Calculated properties

| formula | space group | case | theory | result |
|---|---|---|---|---|
| S3Sb4Se3 | P2/m | 2D sheet, 2-layer | PBE+D3(BJ) | average nearest-neighbor distance 2.724 Å; height difference Δz between the highest and lowest atoms 16.53 Å; mean spacing of neighbouring layers 9.549 Å |
| MgPb3(11-20) surface | P-6m2 | d_slab = 3.5 Å | PBE | average nearest-neighbor distance 3.194 Å; film thickness (nucleus to nucleus) 1.702 Å; minimum interatomic distance 3.068 Å |
| AlC2Ti(10-10) surface | R-3m | d_slab = 3.6 Å | PBE | average nearest-neighbor distance 1.948 Å; film thickness (nucleus to nucleus) 3.133 Å; minimum interatomic distance 1.703 Å |
| GeNb2Se(100) surface | Imm2 | d_slab = 5.2 Å | PBE | average nearest-neighbor distance 2.573 Å; film thickness (nucleus to nucleus) 3.416 Å; minimum interatomic distance 2.448 Å |
| C2SiW(11-20) surface | R3m | d_slab = 9.3 Å | PBEsol | average nearest-neighbor distance 1.898 Å; film thickness (nucleus to nucleus) 8.029 Å; minimum interatomic distance 1.804 Å |
| OPb | Pmn21 | 2D sheet, 4-layer | PBE+D3(BJ) | average nearest-neighbor distance 2.246 Å; height difference Δz between the highest and lowest atoms 20.72 Å; mean spacing of neighbouring layers 5.984 Å |
| CGeSi2(110) surface | Pmn21 | d_slab = 9.2 Å | PBEsol | average nearest-neighbor distance 2.006 Å; film thickness (nucleus to nucleus) 7.747 Å; minimum interatomic distance 1.771 Å |
| Ge2SSe | Pmc21 | 2D sheet, 2-layer | rev-vdW-DF2 | average nearest-neighbor distance 2.480 Å; height difference Δz between the highest and lowest atoms 7.998 Å; mean spacing of neighbouring layers 5.375 Å |
| IMgPZn(11-20) surface | P3m1 | d_slab = 6.4 Å | PBEsol | average nearest-neighbor distance 2.402 Å; film thickness (nucleus to nucleus) 4.713 Å; minimum interatomic distance 2.188 Å |
| Ga2InSb3(100) surface | Imm2 | d_slab = 8.8 Å | PBEsol | average nearest-neighbor distance 2.672 Å; film thickness (nucleus to nucleus) 7.345 Å; minimum interatomic distance 2.631 Å |
| Si2TiZr(100) surface | Pmn21 | d_slab = 3.7 Å | PBE | average nearest-neighbor distance 2.522 Å; film thickness (nucleus to nucleus) 2.111 Å; minimum interatomic distance 2.409 Å |
| InSb3Se3Te3 | Cm | 2D sheet, 2-layer | PBE+D3(BJ) | average nearest-neighbor distance 2.852 Å; height difference Δz between the highest and lowest atoms 16.98 Å; mean spacing of neighbouring layers 9.682 Å |
| BCoNi(010) surface | Ima2 | d_slab = 4.9 Å | PBEsol | average nearest-neighbor distance 1.972 Å; film thickness (nucleus to nucleus) 3.937 Å; minimum interatomic distance 1.951 Å |
| CoCuP2Y(100) surface | I-4m2 | d_slab = 5.8 Å | PBE | average nearest-neighbor distance 2.375 Å; film thickness (nucleus to nucleus) 4.208 Å; minimum interatomic distance 2.212 Å |
| rutile MgF2 | P42/mnm | (100) surface, 9.3 Å film | PBEsol | average nearest-neighbor distance 1.950 Å; film thickness (nucleus to nucleus) 8.930 Å; minimum interatomic distance 1.905 Å |
| C | R-3m | 2D sheet, 3-layer | rVV10 | average nearest-neighbor distance 1.426 Å |
| InN2Sc(010) surface | C2/m | d_slab = 8.2 Å | PBE | average nearest-neighbor distance 2.192 Å; film thickness (nucleus to nucleus) 6.597 Å; minimum interatomic distance 2.045 Å |
| VSiC2 | R3m | (11-20) surface, 6.2 Å film | PBEsol | average nearest-neighbor distance 1.847 Å; film thickness (nucleus to nucleus) 4.619 Å; minimum interatomic distance 1.798 Å |
| alumotantite (AlO4Ta) | - | (010) face, d_slab = 16.9 Å | PBEsol | average nearest-neighbor distance 1.857 Å; film thickness (nucleus to nucleus) 15.73 Å; minimum interatomic distance 1.773 Å |
| As3Ga4P(010) surface | Cm | d_slab = 4.0 Å | PBE | average nearest-neighbor distance 2.380 Å; film thickness (nucleus to nucleus) 2.648 Å; minimum interatomic distance 2.313 Å |
| γ′-AlNi3(111) surface | Pm-3m | d_slab = 8.1 Å | PBEsol | average nearest-neighbor distance 2.453 Å; film thickness (nucleus to nucleus) 6.229 Å; minimum interatomic distance 2.444 Å |
| C2NbSi(11-20) surface | R3m | d_slab = 9.6 Å | PBE | average nearest-neighbor distance 1.916 Å; film thickness (nucleus to nucleus) 8.171 Å; minimum interatomic distance 1.816 Å |
| η-AuSn4(001) surface | Ccce | d_slab = 9.8 Å | r²SCAN | average nearest-neighbor distance 2.787 Å; film thickness (nucleus to nucleus) 8.818 Å; minimum interatomic distance 2.744 Å |
| BaMg2Sr | - | (010) slab, thickness: approx. 8 Å, indexing: ordered cell, substitution: Ca for outermost Ba | PBE | average nearest-neighbor distance 3.276 Å; height difference Δz between the highest and lowest atoms 6.195 Å; nearest-neighbour separation between a substitutional atom and the host film 3.377 Å |